DFT results

[r2SCAN+U] SrV3O7 (Pnma): rms displacement along one axis at 298 K (Sr) = 0.101 Å, rms displacement along one axis at 298 K (V) = 0.083 Å, rms displacement along one axis at 298 K (O) = 0.108 Å
[r2SCAN+rVV10] monoclinic Ba2SiTe2S2 (P2_1/m): rms displacement along one axis at 298 K (Ba) = 0.118 Å, rms displacement along one axis at 298 K (Si) = 0.105 Å, rms displacement along one axis at 298 K (Te) = 0.124 Å, rms displacement along one axis at 298 K (S) = 0.115 Å
[r2SCAN+U] orthorhombic Bi2NiO6 (Pnnm): rms displacement along one axis at 298 K (Bi) = 0.063 Å, rms displacement along one axis at 298 K (Ni) = 0.071 Å, rms displacement along one axis at 298 K (O) = 0.085 Å
[r2SCAN meta-GGA] SrPdCd2 (Cmcm): rms displacement along one axis at 298 K (Sr) = 0.116 Å, rms displacement along one axis at 298 K (Pd) = 0.114 Å, rms displacement along one axis at 298 K (Cd) = 0.118 Å
[r2SCAN meta-GGA] orthorhombic LaAsS (Pnma): rms displacement along one axis at 298 K (La) = 0.077 Å, rms displacement along one axis at 298 K (As) = 0.088 Å, rms displacement along one axis at 298 K (S) = 0.083 Å
[r2SCAN meta-GGA] B2 NiSi (Pm-3m): rms displacement along one axis at 298 K (Ni) = 0.112 Å, rms displacement along one axis at 298 K (Si) = 0.099 Å
[r2SCAN meta-GGA] orthorhombic Pr2ThS5 (Pnma): rms displacement along one axis at 298 K (Pr) = 0.085 Å, rms displacement along one axis at 298 K (Th) = 0.076 Å, rms displacement along one axis at 298 K (S) = 0.089 Å
[r2SCAN meta-GGA] rhombohedral MgPtF6 (R-3): rms displacement along one axis at 298 K (Mg) = 0.090 Å, rms displacement along one axis at 298 K (Pt) = 0.077 Å, rms displacement along one axis at 298 K (F) = 0.111 Å